Computed values

NaCu4S4 in P-3m1 by r²SCAN -> average volume per atom 16.8 Å^3/atom
CaWN$_{3}$ in C2/m, no. 12 by HSE06 -> lattice thermal conductivity along the a axis at 300 K from the Boltzmann transport equation with HSE06 3.58 W/m·K, HSE06 phonon thermal conductivity in the b direction at 300 K from Boltzmann transport theory 7.04 W/m·K, lattice thermal conductivity along the c axis at 300 K (BTE, HSE06) 4.13 W/m·K, phonon mean free path at 50% cumulative lattice thermal conductivity at 300 K (BTE, HSE06) 16.8 nm, HSE06-BTE average κ$_{lat}$ at 300 K with no isotope scattering 4.98 W/m·K, four-phonon scattering fraction for heat-carrying phonons at 300 K (BTE, HSE06) 5.0 %